{"compound": "Al4NiSc", "space_group": "P21/m, monoclinic", "system": "Ga-for-Al substitution (4-fold site), 1 in 16", "method": "SG4", "average DOS within approximately ±0.4 eV of the Fermi level [states/eV per atom]": 0.328}
{"compound": "Au3Ga4La2Zn", "space_group": "P-4m2, tetragonal", "system": "In-for-Ga substitution (site 1 of 3), 1 in 16", "method": "HISS", "average DOS within approximately ±0.4 eV of the Fermi level [states/eV per atom]": 0.343}
{"compound": "NbTa2W3", "space_group": "C2/m, monoclinic", "method": "rMS-RPBEl", "average DOS within approximately ±0.4 eV of the Fermi level [states/eV per atom]": 0.717}
{"compound": "Ga3Ti5", "space_group": "C2/c, monoclinic", "method": "HISS", "average DOS within approximately ±0.4 eV of the Fermi level [states/eV per atom]": 0.378, "spin polarisation in the vicinity of the Fermi level [%]": 14.04, "largest local magnetic moment (spin contribution) [μB]": 0.779}
{"compound": "Cu2NiSi", "space_group": "I-4m2, tetragonal", "system": "neutral Cu antisite on the Ni site, 32-atom cell", "method": "PBEsol", "average DOS within approximately ±0.4 eV of the Fermi level [states/eV per atom]": 0.399}
{"compound": "As5PSc6", "space_group": "C2/m, monoclinic", "method": "LDA", "average DOS within approximately ±0.4 eV of the Fermi level [states/eV per atom]": 0.153}
{"compound": "PtSe3TeV", "system": "I-for-Se substitution (site 3 of 3) in a sheet, 16.7% I", "method": "WC", "average DOS within approximately ±0.4 eV of the Fermi level [states/eV per atom]": 0.469, "spin polarisation in the vicinity of the Fermi level [%]": 45.32, "net spin magnetization integrated over the cell [μB]": 1.922, "largest local magnetic moment (spin contribution) [μB]": 1.099}
{"compound": "Zr3Ti3Ta2N2", "space_group": "Fmmm", "method": "PBEsol", "average DOS within approximately ±0.4 eV of the Fermi level [states/eV per atom]": 0.804, "Voigt–Reuss–Hill shear modulus [GPa]": 87.49, "aggregate Young's modulus Y (VRH) [GPa]": 225.3, "highest zone-center phonon frequency of the computed cell [1/cm]": 614.8, "isotropic Poisson ratio (VRH)": 0.287, "vL (polycrystal) [km/s]": 5.882}
{"compound": "HfIr2Zn", "space_group": "Fm-3m, cubic", "system": "neutral Hf-site vacancy, 32-atom cell", "method": "r²SCAN+SOC", "remark": "doubtful", "average DOS within approximately ±0.4 eV of the Fermi level [states/eV per atom]": 0.306}
{"compound": "Y2Au2Sn", "space_group": "P42/mnm", "method": "r2SCAN", "average DOS within approximately ±0.4 eV of the Fermi level [states/eV per atom]": 0.426}
{"compound": "BaCoFeP2", "space_group": "I-4m2, tetragonal", "system": "neutral Ba-site vacancy, 25-atom cell", "method": "PBEsol", "average DOS within approximately ±0.4 eV of the Fermi level [states/eV per atom]": 0.430}
{"compound": "Al2Ga2La", "space_group": "I4/mmm, tetragonal", "method": "HSE06", "average DOS within approximately ±0.4 eV of the Fermi level [states/eV per atom]": 0.373}
{"compound": "Nb7Mo", "space_group": "P4/mmm", "system": "neutral Nb vacancy (site 2 of 4), 32-atom cell", "method": "r²SCAN+SOC", "average DOS within approximately ±0.4 eV of the Fermi level [states/eV per atom]": 1.196}
{"compound": "Al3B4N6As", "space_group": "R3m", "system": "P substituting for N (site 1 of 6), 16.7% P", "method": "HISS", "average DOS within approximately ±0.4 eV of the Fermi level [states/eV per atom]": 0.009}
{"compound": "Sb3Ti2Zr3", "space_group": "P63/mcm, hexagonal", "method": "r2SCAN", "average DOS within approximately ±0.4 eV of the Fermi level [states/eV per atom]": 0.840}
{"compound": "S8Ta2VW", "space_group": "P3m1, trigonal", "system": "Sb-for-S substitution (site 6 of 8), 1 in 24", "method": "r2SCAN", "average DOS within approximately ±0.4 eV of the Fermi level [states/eV per atom]": 0.429, "spin polarisation in the vicinity of the Fermi level [%]": -18.15, "net spin magnetization integrated over the cell [μB]": 7.14, "largest local magnetic moment (spin contribution) [μB]": 1.021}